Compound  Case  Method  Remark  Minimum bond distance r_min(Ir–Ir) [angstrom]  Largest bond length d(Ir–Ir) [angstrom]  Iridium–fluorine bond distance to the adsorbate [angstrom]
Ir(111), with a quarter layer of O in fcc hollows (2×2)  surface Ir atom (bonded to 9 Ir, and to F of the adsorbate; 1.3 Å below the adsorbate-free surface's top heavy atom) beside intact adsorbed CF3, coverage 0.98 per nm²  r²SCAN+rVV10  a bond of the surface opens  2.66  2.75  2.34